First-principles data

Ru (space group P63/mmc), ordered Se-for-Ru substitution (1 per 16 Ru sites), neutral Ru15Se cell of symmetry Pm, in tension along [0001], other stresses relaxed by r2SCAN meta-GGA (remark: run without spin, though a magnetic state lies lower at the highest stress; the cell distorts with no load, and only one orientation of that was followed) -> true tensile stress (at 1% tensile strain) 4.12 GPa, true tensile stress (at 2.5% tensile strain) 10.2 GPa, true tensile stress (at 5% tensile strain) 19.1 GPa, true tensile stress (at 7.5% tensile strain) 25.6 GPa, true tensile stress (at 8.8% tensile strain) 27.7 GPa, true tensile stress (at 10% tensile strain) 28.5 GPa
Cu (space group Fm-3m), ordered Cr-for-Cu substitution (1 per 16 Cu sites), Cu15Cr, no net charge, symmetry Im-3m, stretched along [110], other stresses zero by r2SCAN meta-GGA -> true tensile stress (at 8.8% tensile strain) 4.85 GPa, true tensile stress (at 10% tensile strain) 4.23 GPa